DFT results

According to r²SCAN, an interstitial Br atom in orthorhombic Ir1 Si1 (space group Pnma) (Br pushes one Si aside and takes its lattice position, HBr/H2 atmosphere at 1 bar of each gas, barring compound formation) (remark: not checked against measurements; the lowest interstitial has a host atom off its site, which may take a high barrier to reach; the small cell strains the interstitial, raising its energy) has a log₁₀ ceq (dissolved Br atoms per host atom, T = 100 °C) of -91.1, a log₁₀ ceq (dissolved Br atoms per host atom, T = 400 °C) of -52.6 and a log₁₀ ceq (dissolved Br atoms per host atom, T = 800 °C) of -34.6. According to RPBE on rescaled r²SCAN geometries, interstitial Br in MoN (space group Pnma) (Br takes a site of N and pushes that atom out, under 1 bar of Br2, if no compound forms) (remark: not checked against measurements; the defect's cell may have distorted, which slightly raises its energy; the small cell strains the interstitial, raising its energy) has a log₁₀ ceq (dissolved Br atoms per host atom, T = 100 °C) of -114.1, a log₁₀ ceq (dissolved Br atoms per host atom, T = 400 °C) of -65.6 and a log₁₀ ceq (dissolved Br atoms per host atom, T = 800 °C) of -43.1.